At the rev-vdW-DF2 with HSE06 band edges level, a Cr_i center in rhombohedral yttrium oxyfluoride (R-3m) (with the pure elements as reservoirs) (remark: a lower state may be missing; not checked against measurements) shows a defect formation energy at mid-gap of 3.89 eV and a favored charge state for the Fermi level at the gap center of 2 e.
According to ωB97M-V/SMD//B3LYP-D4, the aqueous cleavage of the Si-N bond of Si(CH2SiH3)(OH)2-NHSiH3 (a cluster model of SiCN) by OH⁻ with N(CH3)4⁺ (3 further explicit waters, etchant at 1 mol/L, its parts already together, an alternative to the lowest path found, associative path) (remark: this method missed its lab check; ωB97M-V's Si-N barriers are far below those from measured etch rates) has a Gibbs free energy of activation ΔG‡ at 25 °C for the greatest climb from the reactants or any previously reached minimum of 71.0 kJ mol⁻¹.
According to r2SCAN+rVV10, a surface Ga atom (bonded to 3 O, and to Zn of the adsorbate; 0.1 Å below the adsorbate-free surface's top heavy atom) beside reacted ZnEt2 (split into C2H5Zn (on Ga and O) and C2H5 (on Ga)) on bare (010) face of beta-Ga2O3 (coverage 0.73 per nm²) (remark: the surface is metastable, as it has a lower form; other products may be lower) has a minimum bond distance r_min(Ga–O) of 1.76 angstrom, a distance from Ga to its farthest bonded O neighbor of 1.89 angstrom and a substrate–adsorbate bond distance d(Ga–Zn) of 2.64 angstrom.
According to HISS, a Ni_In center in ZB indium phosphide (net spin 3 μB at charge 0 and 2 μB at charge -1) (remark: a lower electronic state was found; such values missed their lab check) has an Eem for electron capture at q = 0 (vertical, if radiative) of 1.51 eV and a vertical photoionisation energy for hole release from charge state 0 of 0.22 eV.